TiSnSe3 (space group Pnma) was studied in r2SCAN+rVV10, where its hole mass (along a) equals 0.32 m_e, its hole mass (along b) equals 0.51 m_e and its hole mass (along c) equals 1.3 m_e.
C10H12CuN4O4 (space group P2_1/c, no. 14) was studied in r2SCAN+rVV10, where its hole mass (along c) equals 20 m_e.